DFT results

rev-vdW-DF2+SOC run on Ta3TiV2Cu2 (Pmm2) finished: DOS within ~0.4 eV of EF = 1.155 states/eV per atom, largest single-site spin moment (m_max) = 0.349 μB, maximum absolute site-resolved orbital moment m_orb = 0.017 μB
HSE06 hybrid DFT run on orthorhombic Pd2NiNb3Ti6 (Cmmm, no. 65) finished: DOS within ~0.4 eV of EF = 0.744 states/eV per atom
HSE06 hybrid DFT run on tetragonal MnCo (P4/mmm, no. 123) finished: DOS within ~0.4 eV of EF = 0.308 states/eV per atom, degree of spin polarisation around EF = -32.70 %, largest single-site spin moment (m_max) = 4.326 μB
LDA+SOC run on Pt3Al (I4/mcm) finished: DOS within ~0.4 eV of EF = 0.515 states/eV per atom